Computed values

the reaction Ru(cymene)(chd)* + O* → Ru(cyclo[C(C(CH3)2)CHCHC(CH3)CHCH])(chd)* + OH* on Ru(10-11) (chd: 1,3-cyclohexadiene, cymene: p-cymene) was studied in rev-vdW-DF2, where its C-H distance in the transition state (breaking bond) equals 1.43 Å, its H-O distance in the transition state (forming bond) equals 1.29 Å, its magnitude of the transition state's imaginary frequency (rigid slab) equals 1487 cm-1, its net Bader charge on the adsorbate in the transition state equals -0.86 e and its zero-point correction to the forward barrier equals -0.10 eV.
the reaction CH3NCH* + O* → CH3NC* + OH* on Mo(321) was studied in rev-vdW-DF2, where its C-H distance in the transition state (breaking bond) equals 1.46 Å, its H-O distance in the transition state (forming bond) equals 1.19 Å, its magnitude of the transition state's imaginary frequency (rigid slab) equals 1324 cm-1, its net Bader charge on the adsorbate in the transition state equals -1.80 e and its zero-point correction to the forward barrier equals -0.13 eV.
Within rev-vdW-DF2, the reaction Ir(EtCp)(cod)* → Ir(cyclo[CCH2CH2CHCHCH2CH2CH])(EtCp)* + H* on Ir(111) precovered with 7.4 O per nm² (1.61 nm² cell, cod: 1,5-cyclooctadiene) is found to have a C-H distance in the transition state (breaking bond) of 1.95 Å, a magnitude of the transition state's imaginary frequency (rigid slab) of 509 cm-1, a net Bader charge on the adsorbate in the transition state of 0.46 e and a zero-point correction to the forward barrier of -0.16 eV.
CHCHCHCCHO(a) → CHCHCHCCO(a) + H(a) on the Cu(111) facet was studied in rev-vdW-DF2, where its C-H distance in the transition state (breaking bond) equals 1.75 Å, its magnitude of the transition state's imaginary frequency (rigid slab) equals 533 cm-1, its net Bader charge on the adsorbate in the transition state equals -0.96 e and its zero-point correction to the forward barrier equals -0.19 eV.
Within rev-vdW-DF2, the reaction CH3O* → HCHO* + H* on Si-terminated CoSi2(111) is found to have a C-H distance in the transition state (breaking bond) of 1.63 Å, a magnitude of the transition state's imaginary frequency (rigid slab) of 700 cm-1, a net Bader charge on the adsorbate in the transition state of -0.99 e and a zero-point correction to the forward barrier of -0.14 eV.
cyclo[C(CH)CHCHCHCH]* + * → cyclo[C(C)CHCHCHCH]* + H* over Rh(211) was studied in rev-vdW-DF2, where its C-H distance in the transition state (breaking bond) equals 1.53 Å, its magnitude of the transition state's imaginary frequency (rigid slab) equals 741 cm-1, its net Bader charge on the adsorbate in the transition state equals -0.41 e and its zero-point correction to the forward barrier equals -0.11 eV.
CH2OH* → CHOH* + H* on C49 TiSi2(021) (Si-terminated, a < c < b setting) was studied in rev-vdW-DF2, where its C-H distance in the transition state (breaking bond) equals 1.60 Å, its magnitude of the transition state's imaginary frequency (rigid slab) equals 1002 cm-1, its net Bader charge on the adsorbate in the transition state equals -1.16 e and its zero-point correction to the forward barrier equals -0.18 eV.
the reaction Ni(Me-amd)* → Ni(CH3NC(CH3)NCH2)* + H* on Ni(111) (Me-amd: N,N'-dimethylacetamidinate) was studied in rev-vdW-DF2, where its C-H distance in the transition state (breaking bond) equals 1.50 Å, its magnitude of the transition state's imaginary frequency (rigid slab) equals 944 cm-1, its net Bader charge on the adsorbate in the transition state equals -0.20 e and its zero-point correction to the forward barrier equals -0.18 eV.